Simulation summary

We ran r²SCAN, against HSE06's band edges on a H interstitial in Sc2Mg2O5 (Pbam) and found that its E_f(H_i⁺) at the VBM referenced to H2(g) is -1.97 eV.
We ran r²SCAN, against HSE06's band edges on a H interstitial in Ga3InO6 (P-1) and found that its E_f(H_i⁺) at the VBM referenced to H2(g) is -2.24 eV.
When a H interstitial in c-In2O3 is calculated with r²SCAN, against HSE06's band edges, the E_f(H_i⁺) at the VBM referenced to H2(g) is -1.80 eV.
When a H interstitial in Ga2Ge2O7 (P-1) is calculated with r²SCAN, against HSE06's band edges, the E_f(H_i⁺) at the VBM referenced to H2(g) is -2.10 eV.
We ran r²SCAN, against HSE06's band edges on a H interstitial in Al3KO5 (P212121) and found that its E_f(H_i⁺) at the VBM referenced to H2(g) is -2.04 eV.
When a H interstitial in ZnMg2O3 (P4/mmm) is calculated with r²SCAN, against HSE06's band edges, the E_f(H_i⁺) at the VBM referenced to H2(g) is -0.05 eV.
When interstitial H in In2Si2O7 (Fd-3m) is calculated with r²SCAN, against HSE06's band edges, the E_f(H_i⁺) at the VBM referenced to H2(g) is -1.15 eV.
When interstitial H in OsGaAl (Fdd2) is calculated with r²SCAN, against HSE06's band edges, the E_f(H_i⁺) at the VBM referenced to H2(g) is 1.24 eV.